Calculated properties

[DD-PBE0 on HSE06 geometries] diamond cubic Si (space group Fd-3m), Au on Si's site next to Te on Si's site, charge 0, spin 1/2, about Cs symmetry: total spin population on the Au atoms = 0.18 electrons, total spin population on the Si atoms = 0.81 electrons, total spin population on the Te atoms = 0.01 electrons